LaC$_2$ (lanthanum dicarbide) (space group C2/m, No. 12) | PBEsol | average La-site bond length (9 nearest neighbors) 2.774 Å